Computed values

F_O defect in a-In-Ga-Zn-O with a cation ratio of In:Ga:Zn = 1:3:2, at an O site originally bonded to Ga at 1.89 Å, Zn at 1.99 Å, Zn at 1.99 Å, Zn at 2.00 Å
functional: DD-PBE0
remark: a learned potential made the glass; not checked against measurements; one site in one model; the ion has left its site, so it's more like an interstitial near a neutral vacancy; includes a lasting rearrangement of the glass
transition level (+/−) below E_c: -0.19 eV

short-circuited thin-film capacitor of (001)-oriented P4mm KNbO3 contacted by the SrO planes of two SrRuO3(001) electrodes, 17 cation planes thick, ending in NbO2, cubic perovskite SrRuO3 strained to fit the film, abrupt single-domain model
functional: PBEsol with a finer k-mesh on r2SCAN+rVV10 geometries
remark: the same calculation in HSE06 missed its lab check; carriers spilled into the film in r2SCAN+rVV10, so barriers and fields reflect a pinned band edge, not the interface
conduction-band offset from the electrode Fermi level (P away from the interface): 0.12 eV
n-type SBH (polarization into the interface): -0.41 eV
hole barrier height for polarization directed away from the interface: 1.43 eV
Φ_p (P pointing toward the interface): 1.95 eV

ZnMe2 adsorbed on bare amorphous InGaZnO4, coverage 0.86 per nm², intact
functional: ωB97M-V//r2SCAN+rVV10
remark: not checked against measurements; one small patch, and a learned potential made the glass; at best metastable, as a reacted form is lower in r2SCAN+rVV10
adsorption energy (negative if bound): -1.24 eV

monoclinic HfO2 [P21/c], N on O's site next to interstitial H, charge +1, spin 1/2, on the O site with 3 Hf at a mean 2.08 Å, about C1 symmetry, nucleus: O with 4 Hf at 2.15 to 2.29 Å, 2.57 Å from the atom with the most spin
functional: HSE06
remark: this charge is never the stable one
isotropic part of the ¹⁷O hyperfine tensor: -8.36 MHz
electron–nuclear dipolar coupling constant T for ¹⁷O (A∥ = A_iso + 2T): -6.39 MHz
¹⁷O NQCC: -0.45 MHz
η_EFG: 0.69
spin-up minus spin-down electron count in the atom's Voronoi cell: 0.035 electrons
s-projected spin magnetization within the atom's PAW sphere: 0.001 electrons

polar orthorhombic (Pca21) Hf0.5Zr0.5O2 with Ca on 3.12% of the cation sites and compensating vacancies on 1.56% of the O sites, clamped to the polar phase's (111) plane at -2% biaxial strain, in its own lowest orientation, one quasi-random Zr16Hf15CaO63 cell
functional: PBEsol
remark: not checked against measurements
minimum pseudocubic lattice parameter: 5.010 Å
pseudocubic lattice parameter b_pc, with a_pc ≤ b_pc ≤ c_pc: 5.048 Å
largest pseudocubic lattice parameter: 5.198 Å

hcp Ru(0001) with a flat, clean surface, primitive surface cell
functional: PBEsol + Boltzmann transport
remark: the same calculation in r2SCAN missed its lab check
drift-momentum loss fraction 1 − p on electron scattering (specular = 0): 0.033
surface-scattering contribution to the resistivity–thickness product per surface, thick-film limit: 0.24 μΩ cm nm
non-specularity 1 − p of electron scattering, unrelaxed geometry (0 if specular): 0.034
dρ/d(1/t) per surface in the thick-film limit for specularity parameter p = 0: 7.19 μΩ cm nm

m-ZrO2(-111) hydroxylated with 4.5 bridging OH nm⁻², reaction O-H* + Ru(tmm)(CO)3 → O-Ru(CO)3(tmm·H)* (Ru(tmm)(CO)3 = tricarbonyl(trimethylenemethane)ruthenium) at a full inhibitor layer of acetic acid (bound by AcOH + OH* → C2H3O2* + H2O; 4.5 per nm²), less one molecule per cell,, 1.33 nm² cell, gas at 10 Pa
functional: transition-state theory on HSE06-D3(BJ)//r2SCAN+rVV10
remark: not checked against measurements; with estimated vibrations
common logarithm of the forward reaction rate coefficient (per second, from the adsorbed state) at 250 °C: -7.1

F2 on 4H-polytype SiC(0001) whose top Si atoms each carry one OH, coverage 1.02 per nm², intact
functional: r2SCAN+rVV10
remark: an idealized termination; at best metastable, as a reacted form is lower in r2SCAN+rVV10
E_def(surface): 0.01 eV
deformation energy of the adsorbate: 0.01 eV
interaction energy between the deformed adsorbate and the deformed surface: -0.20 eV
nonlocal dispersion contribution to the adsorption energy: -0.07 eV
ZPE change on adsorption: 0.01 eV
maximum adsorbate vibrational wavenumber (harmonic approximation): 877 cm^-1

beta-Ga2O3 [C2/m, #12], complex of N replacing O and C replacing O, charge -1, at a 3-fold site of O, C1 but nearly Cs symmetry, atom: the defect's C, with 1 N and 3 Ga as neighbours
functional: r2SCAN
highest single-atom vibrational wavenumber with all other atoms frozen: 787 cm^-1
second-highest vibrational wavenumber from the single-atom partial Hessian (all other atoms frozen): 753 cm^-1
lowest principal Einstein frequency of the atom with the rest of the lattice held fixed: 695 cm^-1

Ti(OiPr)4 adsorbed on bare bixbyite Y2O3(111), coverage 0.52 per nm², intact
functional: HSE06-D3//r2SCAN+rVV10
remark: not checked against measurements
adsorption energy (negative if bound): -4.03 eV

amorphous oxide with a metal composition of In:Ga:Zn = 2:1:1, O atom (bonded to 3 In and 1 Zn; 3.25 Å from the defect) at interstitial H (charge -1; as a hydroxyl; nearest metals Ga at 2.3 Å, Zn at 2.5 Å, In at 2.7 Å, In at 2.8 Å and Zn at 2.8 Å)
functional: r2SCAN
remark: such values missed their lab check; a learned potential made the glass; it may ionize in a larger cell; metals trap two of the electrons, and in HSE06 such forms are almost never as stable as charge +1; includes a lasting rearrangement of the glass
NQCC C_Q for ¹⁷O: 3.33 MHz
quadrupolar asymmetry: 0.25

nickeline (NiAs)
functional: r2SCAN + Boltzmann transport
remark: this method missed its lab check; the lattice has imaginary phonons at 295 K in one or more functionals
a-axis phonon-limited resistivity at 673 K: 34.3 μΩ-cm
phonon-limited electrical resistivity along c at 673 K: 35.2 μΩ-cm
directionally averaged electron-phonon resistivity at 673 K: 34.6 μΩ-cm

Ti5Si3 [P63/mcm, #193], Li diffusion via vacancies, on Ti's site, paired with a vacancy of Ti
functional: r2SCAN
remark: not checked against measurements; activation energies built on it missed their lab check
energy barrier for migration parallel to [001]: 2.59 eV
upper-bound activation energy for migration in three dimensions: 2.88 eV
highest saddle-point energy for solute jumps, relative to the most stable solute–vacancy pair: 1.61 eV

one N2 molecule on a defect-free, unsupported hexagonal SiO2 bilayer membrane, in its well within the opening
functional: HSE06-D3(BJ) on r2SCAN+rVV10 geometries
calculated E_gap(Γ) for a sheet supercell of 84 atoms: 6.78 eV

amorphous oxide with a metal composition of In:Ga:Zn = 2:1:2, metal with a share of the trapped electrons at an O vacancy (charge 0)
functional: LAK on r2SCAN geometries
remark: such values missed their lab check, which had only other elements; a learned potential made the glass; some sites may ionize in a larger cell
¹¹⁵In NMR quadrupolar coupling magnitude abs(C_Q), averaged over 12 In sites: 209 MHz
unsigned quadrupolar coupling C_Q of the ¹¹⁵In nucleus, lowest value among 12 sites where the species is In: 61 MHz
¹¹⁵In C_Q magnitude (max. of 12 In sites): 374 MHz
¹¹⁵In C_Q magnitude std. dev. (1σ, 12 In sites): 105 MHz
average magnitude of C_Q = e²qQ/h for ¹¹⁵In over the 7 sites with In–O coordination number 4: 200 MHz
average magnitude of C_Q = e²qQ/h for ¹¹⁵In over the 3 sites with In–O coordination number 5: 144 MHz

isolated B⁰–Rb⁰ atom pair, lowest electronic state found, relative to the separate atoms
functional: scalar-relativistic PBE0
remark: not checked against measurements
V(r = 0.125 Å): 8774.8 eV
V(r = 0.15 Å): 6332.1 eV
V(r = 0.2 Å): 3649.8 eV
V(r = 0.25 Å): 2344.9 eV
V(r = 0.3 Å): 1617.1 eV
V(r = 0.35 Å): 1137.6 eV

Ir [Fm-3m, #225], close-packed B-type step (triangular microfacet) on the (111) surface, unreconstructed, one layer high, from the vicinal (221) surface with terraces 7.8 Å wide
functional: LDA on rescaled PBEsol geometries
remark: such dipoles came out smaller than the few measured ones
step-edge dipole p_step per unit cell along the step (positive if the work function drops): 0.195 D

isolated Mn⁰–Zn⁰ atom pair, lowest electronic state found, the interaction energy over the bare nuclei's repulsion
functional: scalar-relativistic r2SCAN
remark: not checked against measurements
screening function Φ(R = 0.6 Å): 0.0353
screening function Φ(R = 0.7 Å): 0.0237
screening function Φ(R = 0.8 Å): 0.0165
screening function Φ(R = 0.9 Å): 0.0117
screening function Φ(R = 1 Å): 0.00819
screening function Φ(R = 1.1 Å): 0.00577

c-BAs, Fe replacing B
functional: HSE06
remark: this method missed its lab check
upper limit of the stable charge-state range: 1 e
lowest thermodynamically stable charge state: -1 e

monoclinic (P21/c) ZrO2 with Ge on 12.5% of the cation sites, with the dopants filling adjacent cation planes in turn, normal to the polar phase's b axis, stress-free, Zr28Ge4O64 cell
functional: r2SCAN+rVV10
remark: the monoclinic phase is strongly distorted
Born effective charge Z* of Ge (average): 4.32 e
Born effective charge Z* of Zr (average): 5.27 e
Born effective charge Z* of O (average): -2.57 e

*Al(C2H5)F → *AlF + *C2H5 on the Al-terminated (110) facet of Al3Ta
functional: harmonic transition-state theory on optB88-vdW//rev-vdW-DF2
remark: the same calculation in rev-vdW-DF2 missed its lab check on barriers; the saddle has no imaginary mode on a rigid slab; the saddle is mainly another motion than the bond's breaking
200 °C forward rate constant, log10(k/s⁻¹): 2.6
300 °C forward rate constant, log10(k/s⁻¹): 4.4
400 °C forward rate constant, log10(k/s⁻¹): 5.7
log10 of the reverse rate coefficient in s⁻¹ per surface site at 300 °C, for unit coverages of the reacting species: 9.9

NaBa2O [Cmme, #67], r2SCAN structure, axes a < c < b
functional: PBEsol
remark: without dispersion, so weakly bound layers or chains may lie too far apart
ballistic conductance per unit area across the (001) plane: 0.142 ×10¹⁵ S/m²
ballistic conductance per unit area across the (100) plane: 0.172 ×10¹⁵ S/m²
ballistic conductance per unit area across the (010) plane: 0.195 ×10¹⁵ S/m²
ballistic conductance per unit area across the (110) plane: 0.186 ×10¹⁵ S/m²
ballistic conductance per unit area across the (101) plane: 0.176 ×10¹⁵ S/m²
ballistic conductance per unit area across the (011) plane: 0.174 ×10¹⁵ S/m²

N dangling bond (backed by two Si) near the interface of Si3N4 on the polar faces of Al0.25Ga0.75N, 1.8 Å into the amorphous Si3N4 from interface 2, the N face, (000-1), of Al0.25Ga0.75N against Si3N4, total charge 0, reaction: among the atoms of N• + H2, a step that breaks N-H and N-H and forms N-Si, N-H and Si-H
functional: RPBE
remark: one path at one site in one model; a more direct path may be much lower; not checked against measurements
E_TS relative to neutral DB + H2(g): 0.48 eV

substitutional N on the O site in amorphous Ga-Zn-O (Ga:Zn = 1:1), at an O site originally bonded to Ga at 1.79 Å, Zn at 1.90 Å, Zn at 1.95 Å
functional: HSE06
remark: a learned potential made the glass; not checked against measurements, and a related check on crystals missed; one site in one model
energy of reaction of ½N2 with the oxygen vacancy of charge 0 to give a filled site of charge -1 (Fermi level at the bottom of the conduction band, negative if energetically favourable): 0.08 eV
energy of reaction of ½N2 with the oxygen vacancy of charge +2 to give a filled site of charge -1 (Fermi level at the bottom of the conduction band, negative if energetically favourable): -1.74 eV

a-Si3N4 with 4.3 NH2/nm² and 4.3 NH/nm², reaction Mo(cht)(CO)3 → Mo(cht)(CO)2* + CO (Mo(cht)(CO)3 = tricarbonyl(cycloheptatriene)molybdenum) at a full inhibitor layer of acetic acid (bound by AcOH + NH2* → C2H3O2* + NH3; 4.3 per nm²), less one molecule per cell,, 1.16 nm² cell
functional: r2SCAN+rVV10
remark: not checked against measurements; its edge-sharing tetrahedra may be unusually reactive; one patch of a glass that a learned potential made; the slab has a lower form
E_TS relative to the separated reactants: 0.81 eV
transition-state energy relative to the adsorbed state: 1.67 eV
shift of the transition-state energy by the inhibitor, inhibited less uninhibited surface, each at its best site: 0.24 eV
energy change of reaction from isolated reactants to adsorbed products: 0.67 eV
E(separated products) − E(separated reactants): 0.88 eV

As vacancy near the interface of Al2O3 on cation-terminated In0.5Ga0.5As(001), 1.9 Å into the In0.5Ga0.5As from interface 2, the lower cation-terminated (001) face of In0.5Ga0.5As against Al2O3, at a site bonded to 2 Ga + 2 In
functional: HISS
remark: one site in one model; one charge is only metastable; includes a wider rearrangement of the stack; the same calculation in HSE06 missed its lab check
+1/0 CTL relative to the In0.5Ga0.5As VBM: 1.03 eV
+1/-1 CTL relative to the In0.5Ga0.5As VBM: 0.99 eV
0/-1 CTL relative to the In0.5Ga0.5As VBM: 0.95 eV
-1/-2 CTL relative to the In0.5Ga0.5As VBM: 1.86 eV

reaction (MeCp)* + O* → cyclo[C(CH2)CHCHCHCH]* + OH* on Rh(211)
functional: optB88-vdW//rev-vdW-DF2
remark: the same calculation in rev-vdW-DF2 missed its lab check
E_act vs. separately adsorbed reactants: 1.09 eV

the gas-phase dissociative ionization e⁻ + ZrO(OH) → Zr(OH)⁺ + O + 2 e⁻
functional: PBE0-D3(BJ)//ωB97X-D3(BJ)
remark: not checked against measurements
reaction threshold energy from thermochemistry at 0 K: 13.72 eV

pristine monolayer hexagonal BN (h-BN), free-standing, with a single chromium atom on it
functional: rev-vdW-DF2 on r2SCAN+rVV10 geometries
remark: not checked against measurements; assumes that the spin changes freely
barrier to cross the sheet from its landing position: 5.63 eV

B-substituted wurtzite AlN (4.17% cation-site substitution), stress-free, one quasi-random Al46B2N48 cell, lowest unconstrained path found for polarization reversal in 48 formula units
functional: LDA
remark: not checked against measurements
transition-state energy for polarization switching, relative to the initial polar state: 87.9 meV per formula unit

Si [P63/mmc], Sb on Si's site at the I3 (T2) stacking fault on (0001), charge +1
functional: r2SCAN (VASP)
remark: not checked against measurements
E_seg at the site nearest the fault plane, negative for binding: -0.007 eV

alpha-GeSe [Pnma, #62], B replacing Ge
functional: G0W0 from r2SCAN + r2SCAN+rVV10 relaxation energies
remark: not converged with the cell's size; not checked against measurements
transition level (+/−) above E_v: 1.06 eV